DFT results

crystal, space group, functional, E_form [eV/atom]
SnSiO4, #20, DFT (PBEsol), -2.05